- bare CoSi2(111), ending in a Si-Co-Si trilayer, C atom (bonded to H, 2 C and Zr; one of 5 alike) of intact adsorbed ZrCp(NMe2)3, coverage 0.91 per nm²: r2SCAN ΔSCF on r2SCAN+rVV10 geometries (remark: its lab check passed, but had no case like this; the hole is probably overscreened in this small cell; a charge-transfer final state, so the main line may lie higher) carbon 1s electron binding energy below the Fermi level after calibration against a single experimental peak 285.03 eV
- bimolecular oxidative-addition reaction between Ru(CO)4(g) and H2O(g) producing RuH(OH)(CO)4(g): PBE0-D3(BJ)//ωB97X-D3(BJ) (remark: the same calculation in ωB97M-V missed its lab check on activation energies) 298 K activation enthalpy for the singlet channel measured from the separated-reactant asymptote 84.3 kJ mol⁻¹